DFT results

A neutral Be atom on Ga's site in bare GaAs(111)A-(2×2) (1.66 nm² simulation cell) was studied in r²SCAN+rVV10 (remark: a carrier lies partly on the slab's underside), where its Be Bader charge, top atomic layer equals 1.56 e, its third-layer Be Bader charge equals 1.57 e and its Bader charge of the Be atom in the fifth atomic layer equals 1.58 e.
Within r2SCAN, Be on Ti's site in cubic SrTiO3 (space group Pm-3m) is found to have a Bader charge on Be for defect charge state q = +2 of 1.76 e and a Bader charge on Be for defect charge state q = -2 of 1.77 e.